r²SCAN ΔSCF on r²SCAN+rVV10 geometries predicts that a surface In atom (bonded to 4 O, and to 2 F of the adsorbate; 1.0 Å below the adsorbate-free surface's top heavy atom) beside reacted MoF6 (split into F5MoO (with O from the slab, on In) and F (on In)) on bare bixbyite In2O3(111) (coverage 0.56 per nm²) (remark: its lab check passed, but had no case like this; other products may be lower) has a core-level In 3d5/2 binding-energy shift (relative to the substrate's own line) of 0.43 eV, an initial-state part of the In 3d5/2 shift (relative to the substrate's own line) of 0.22 eV and a final-state (screening) part of the In 3d5/2 shift (relative to the substrate's own line) of 0.21 eV.